Computed values

We ran DFT-LDA on PbBrI (R-3m) (+2% biaxial strain in the (0001) plane, other dimensions held) (remark: without LO-TO splitting) and found that its highest zone-center phonon frequency is 133 cm-1.
When TaVTi4Ga2 (I4/mmm) is calculated with DFT-LDA, the density of states within about 0.2 eV of the Fermi level is 1.397 states/eV per atom, the spin polarisation near the Fermi level is -9.95 % and the largest spin moment on one atom is 0.604 μB.
When NaZn2AlS4 (I-42m) is calculated with r2SCAN meta-GGA, the volume is 21.1 Å³/atom.
When Pd6AgAu3Sn2 (Cm) is calculated with r2SCAN meta-GGA (remark: without LO-TO splitting), the highest zone-center phonon frequency is 187 cm-1.
When Mg3CdO4 (R-3m) is calculated with MACE-MPA-0 (machine-learned potential), the lowest optical phonon at the zone centre (negative if imaginary) is 102.7 cm⁻¹.
We ran DFT-LDA on AlB2N3 (P3m1) (ε_biax = +1% in the (11-20) plane) and found that its theoretical smallest direct gap is 4.063 eV.
When Ba7SrO8 (P-6m2) is calculated with PET-OMAD-S (machine-learned potential), the transverse speed of sound in a polycrystal is 2.167 km/s and the elastic Debye temperature is 267.6 K.
When Zr4Si2CN (P-3m1) is calculated with HSE06 hybrid DFT, the theoretical band gap is 0.00 eV.
When FrRbAg2Te2 (P-3m1) (in the unit cell of FrKAg2Te2) is calculated with HSE06 hybrid DFT, the theoretical smallest direct gap is 1.298 eV.
We ran rVV10 on CdAt2 (R-3m) and found that its bulk modulus is 20 GPa.
When Zr2IrNi3 (R-3m) is calculated with DFT (PBEsol), the lowest optical phonon at the zone centre (negative if imaginary) is 52.89 cm⁻¹.
We ran MACE-MPA-0 (machine-learned potential) on TiAuAl (F-43m) and found that its volume is 19.0 Å³/atom.